First-principles data

YAgS2 (space group P-421m), (001) surface, 12.2 Å film
functional: GGA-PBEsol
IP: 5.5 eV

In2Pd7Ba3, thin (100)-oriented layer, thickness ≈ 14 Å, indices referred to the ordered cell, Al substituted for the outermost In
functional: GGA-PBEsol
remark: doubtful: a label or description may not fit the structure that was computed
average nearest-neighbor distance: 2.781 Å
thickness d from the bottommost to the topmost atom: 12.40 Å
distance from a substituent to the closest unsubstituted atom of the slab: 2.462 Å

Co2IrTi3 (space group P4/mmm, #123), (110) surface, d_slab = 8.3 Å
functional: GGA-PBEsol
specific surface energy: 2.1 J/m2

NiMn2O8 (space group P-3, #147), 2D sheet, 1-layer
functional: rVV10
IP: 7.8 eV

Co2RhIr (space group I-4m2, #119)
functional: GGA-PBEsol
cell parameter a: 3.610 Å
lattice constant c: 7.383 Å

In4HgP4S (space group R3m, #160), As atom occupying a S lattice site (As_S), 1/4 substitution
functional: r²SCAN
remark: doubtful: the moment doesn't fit the electron count, so bands are partly filled on this k-mesh
net spin magnetic moment per cell: 0.553 μB
largest atomic spin magnetic moment: 0.149 μB

Sn4Si3Ge5 (space group P3m1, #156), neutral Si antisite on the Sn site (Si_Sn) (site 4 of 4), 36 atoms per supercell, pure elements as reference
functional: PET-OMat-S (machine-learned potential)
defect formation enthalpy ΔH_f: 0.0 eV

HgCdSSe (space group Pm, #6), Bi atom occupying a Cd lattice site (Bi_Cd) (site 1 of 2), 1/8 substitution
functional: PET-OMat-S (machine-learned potential)
substitution energy E_sub: 1.2 eV

anti-CdCl2-type Cs2O, (11-20) surface, d_slab = 10.3 Å
functional: GGA-PBEsol
computed E_gap: 0.8 eV
experiment: bulk Cs2O (R-3m): band gap 2.0 eV

Ag6GaSn (space group P4/mmm), Pb substituting for Ag (next to 8 Ag and 4 Ga), 1 in 24
functional: r2SCAN+rVV10
remark: doubtful
mean density of states in a window of roughly ±0.4 eV centred on E_F: 0.293 states/eV per atom

Ir4FeRu4 (space group I4/mmm, #139), (110) surface, d_slab = 11.3 Å
functional: r²SCAN
net spin moment: 0.3 μB per atom

Ag2PdSc3 (space group P4/mmm, #123)
functional: GGA-PBEsol
elastic stiffness constant C33: 125.0 GPa
elastic stiffness constant C44: 45.23 GPa
Poisson's ratio (Voigt–Reuss–Hill average): 0.354
polycrystalline longitudinal sound velocity: 4.630 km s⁻¹
polycrystalline transverse sound velocity: 2.199 km s⁻¹
Debye temperature from elastic constants: 277.5 K